Simulation summary

rev-vdW-DF2 on r2SCAN+rVV10 geometries predicts that one CO2 molecule in Si₃₂C₁₆O₄₈H₃₂ model of organosilicate glass (SiCOH) in which one bridge in four is CH₂ (diffusion bottleneck in a single cell, Si8O8 ring, centred 2.13 Å from the closest atom of the pristine glass, closest contact O···H at 2.10 Å) (remark: not checked against measurements; the glass is a bond-switching model) has a barrier to permeation (highest point of the easiest path through the glass, relative to the free gas) of 0.22 eV and a barrier to diffusion (highest point of the easiest path through the glass, relative to the lowest site) of 0.59 eV.
r2SCAN+rVV10 gives one NH3 molecule in H-free amorphous silicon oxycarbide with 9 at.% C (Si₄₂C₁₀O₆₄ model) (closest guest–host pair H···O at 2.45 Å, in one cell's bottleneck, bounded by a ring of 14 Si, 2 C and 12 O and centred 2.97 Å from the nearest atom of the glass without the guest) (remark: not checked against measurements; the glass is a bond-switching model; for the intact gas, which may also react with the glass; a lower path may be missing) a barrier to permeation (highest point of the easiest path through the glass, relative to the free gas) of -0.25 eV, a barrier to diffusion (highest point of the easiest path through the glass, relative to the lowest site) of 0.51 eV and a zero-point correction to the barrier to permeation of 0.04 eV.
r2SCAN+rVV10 gives one NH3 molecule in hydrogenated amorphous silicon-carbon alloy (a-SiC:H) with 42 at.% H (model composition Si₄₀C₄₄H₆₀) (in the limiting constriction of one cell, whose centre lies 1.47 Å from the nearest atom of the undistorted network, shortest contact 1.69 Å for H···H) (remark: not checked against measurements; the glass is a bond-switching model; a lower path may be missing) a barrier to permeation (highest point of the easiest path through the glass, relative to the free gas) of 0.88 eV, a barrier to diffusion (highest point of the easiest path through the glass, relative to the lowest site) of 1.29 eV and a zero-point correction to the barrier to permeation of 0.10 eV.
r2SCAN on r2SCAN+rVV10 geometries predicts that one HF molecule in amorphous SiO2 (at one cell's bottleneck, in a ring of 10 Si and 10 O atoms, centred 2.52 Å from the nearest atom of the undisturbed glass, closest contact H to O 2.42 Å) (remark: not checked against measurements; a learned potential made the glass; a lower path may be missing) has a barrier to permeation (highest point of the easiest path through the glass, relative to the free gas) of -0.13 eV and a barrier to diffusion (highest point of the easiest path through the glass, relative to the lowest site) of 0.22 eV.
r2SCAN on r2SCAN+rVV10 geometries predicts that one Xe atom in fluorosilicate glass (SiOF) with 7 atomic percent fluorine (model composition Si₃₆F₈O₆₈) (at the bottleneck of one simulation cell, centered 2.28 Å from the nearest atom of the unperturbed glass, shortest guest–host contact Xe···O 3.02 Å) (remark: not checked against measurements; the glass is a bond-switching model) has a barrier to permeation (highest point of the easiest path through the glass, relative to the free gas) of 1.22 eV and a barrier to diffusion (highest point of the easiest path through the glass, relative to the lowest site) of 1.32 eV.
r2SCAN on r2SCAN+rVV10 geometries predicts that one CH4 molecule in amorphous organosilicate dielectric (SiCOH) averaging 0.67 methyl groups per silicon atom (simulated as Si₂₇C₁₈O₄₅H₅₄) (in the limiting constriction of one cell, whose centre lies 1.4 Å from the nearest atom of the undistorted network, shortest contact 2.01 Å for H···H) (remark: not checked against measurements; the glass is a bond-switching model; what the saddle joins is unconfirmed; the barrier is only a lower bound for its path; one of the path's saddles is unconfirmed, so the barrier may be too low; a lower path may be missing) has a barrier to permeation (highest point of the easiest path through the glass, relative to the free gas) of 0.66 eV and a barrier to diffusion (highest point of the easiest path through the glass, relative to the lowest site) of 0.68 eV.
PBE0-D3(BJ) on r2SCAN+rVV10 geometries predicts that one H2O molecule in TiO₂ in non-crystalline form (diffusion bottleneck of a single cell, in an Ti5O5 ring, centered 1.6 Å from the closest atom of the guest-free glass, closest contact d(H–O) = 1.48 Å) (remark: not checked against measurements; a learned potential made the glass; bonds of the glass change; for the intact gas, which may also react with the glass; a lower path may be missing) has a barrier to permeation (highest point of the easiest path through the glass, relative to the free gas) of 1.51 eV and a barrier to diffusion (highest point of the easiest path through the glass, relative to the lowest site) of 2.12 eV.
PBE0-D3(BJ) on r2SCAN+rVV10 geometries gives one triplet O2 molecule in amorphous carbon-doped silicon oxide (SiCOH) with a methyl/Si molar ratio of one third (represented by Si₃₀C₁₀O₅₅H₃₀) (diffusion bottleneck in a single cell, Si11O11 ring, centred 1.31 Å from the closest atom of the pristine glass, closest contact O···H at 2.35 Å) (remark: not checked against measurements; the glass is a bond-switching model; the search can miss sites where the gas takes an electron or reacts) a barrier to permeation (highest point of the easiest path through the glass, relative to the free gas) of 0.44 eV and a barrier to diffusion (highest point of the easiest path through the glass, relative to the lowest site) of 0.63 eV.
r2SCAN on r2SCAN+rVV10 geometries predicts that one Xe atom in phosphosilicate glass with one P to eight Si (modelled as Si32P4O74) (remark: not checked against measurements; the glass is a bond-switching model; in some cells the gas only turns or shifts at the saddle, or counted from a lower form of the glass) has a barrier to permeation (highest point of the easiest path through the glass, relative to the free gas, median over 5 cells) of 2.73 eV and a barrier to diffusion (highest point of the easiest path through the glass, relative to the lowest site, median over 5 cells) of 2.39 eV.
r2SCAN+rVV10 predicts that one Kr atom in a-SiBCN (8 at.% H, Si₂₈B₂₄N₅₄C₈H₁₀ supercell) (in the ring of 3 Si, 4 B, 1 C and 6 N atoms forming one cell's bottleneck, centered 1.44 Å from the closest atom of the undeformed glass, with a closest contact of 2.46 Å between Kr and H) (remark: not checked against measurements; the glass is a bond-switching model; bonds of the glass change) has a barrier to permeation (highest point of the easiest path through the glass, relative to the free gas) of 3.37 eV, a barrier to diffusion (highest point of the easiest path through the glass, relative to the lowest site) of 3.81 eV and a zero-point correction to the barrier to permeation of 0.02 eV.
r2SCAN on r2SCAN+rVV10 geometries gives one triplet O2 molecule in SiN:H (amorphous, H content 20 at.%, model Si₄₄N₆₂H₂₆) (one cell's bottleneck, 9 Si/9 N ring, center 1.79 Å from nearest undisplaced glass atom, min. contact O–H 1.99 Å) (remark: not checked against measurements; the glass is a bond-switching model; the search can miss sites where the gas takes an electron or reacts; for the intact gas, which may also react with the glass) a barrier to permeation (highest point of the easiest path through the glass, relative to the free gas) of 0.99 eV and a barrier to diffusion (highest point of the easiest path through the glass, relative to the lowest site) of 1.12 eV.
PBE0-D3(BJ) on r2SCAN+rVV10 geometries gives one Xe atom in amorphous Si₂₈B₆P₄O₇₅ (BPSG, 3 B : 2 P : 14 Si) (remark: not checked against measurements; the glass is a bond-switching model; in some cells a lower path may be missing, or counted from a lower form of the glass) a barrier to permeation (highest point of the easiest path through the glass, relative to the free gas, median over 5 cells) of 2.46 eV and a barrier to diffusion (highest point of the easiest path through the glass, relative to the lowest site, median over 5 cells) of 2.49 eV.
r2SCAN on r2SCAN+rVV10 geometries predicts that one triplet O2 molecule in C₉₆H₅₄ model of a-C:H at 36 at% H (at the diffusion bottleneck of one model cell, within a ring of 17 carbon atoms, centred 1.63 Å from the nearest atom of the undistorted glass, with a closest contact of 1.96 Å between O and H) (remark: not checked against measurements; the glass is a bond-switching model; the search can miss sites where the gas takes an electron or reacts; a lower path may be missing) has a barrier to permeation (highest point of the easiest path through the glass, relative to the free gas) of 1.66 eV and a barrier to diffusion (highest point of the easiest path through the glass, relative to the lowest site) of 1.67 eV.
rev-vdW-DF2 on r2SCAN+rVV10 geometries predicts that one HF molecule in a-SiCN:H (39 at.% H, Si₃₆N₂₂C₂₈H₅₄) (at the bottleneck of one simulation cell, centered 1.35 Å from the nearest atom of the unperturbed glass, shortest guest–host contact H···N 1.97 Å) (remark: not checked against measurements; the glass is a bond-switching model; for the intact gas, which may also react with the glass; what the saddle joins is unconfirmed; the barrier is only a lower bound for its path; a lower path may be missing) has a barrier to permeation (highest point of the easiest path through the glass, relative to the free gas) of 0.58 eV and a barrier to diffusion (highest point of the easiest path through the glass, relative to the lowest site) of 1.41 eV.
r2SCAN on r2SCAN+rVV10 geometries predicts that one NH3 molecule in a-SiCN:H (21 at.% H, Si₄₆N₃₂C₂₆H₂₈) (at the bottleneck of one cell, ring of 8 Si, 3 C and 5 N atoms, centered 1.33 Å from the nearest atom of the unperturbed glass, shortest contact H–H 1.70 Å) (remark: not checked against measurements; the glass is a bond-switching model; bonds of the glass change; for the intact gas, which may also react with the glass; counted from a lower form of the glass; a lower path may be missing) has a barrier to permeation (highest point of the easiest path through the glass, relative to the free gas) of 2.89 eV and a barrier to diffusion (highest point of the easiest path through the glass, relative to the lowest site) of 3.50 eV.
r2SCAN on r2SCAN+rVV10 geometries gives one Xe atom in organosilicate glass (SiCOH) with one methyl group to each Si (modelled as Si22C22O33H66) (remark: not checked against measurements; the glass is a bond-switching model; in some cells what the saddle joins is unconfirmed, or the barrier is only a lower bound for its path, or one of the path's saddles is unconfirmed, so the barrier may be too low, or a lower path may be missing, or the top is approximate, as no saddle converged) a barrier to permeation (highest point of the easiest path through the glass, relative to the free gas, median over 5 cells) of 0.78 eV and a barrier to diffusion (highest point of the easiest path through the glass, relative to the lowest site, median over 5 cells) of 0.60 eV.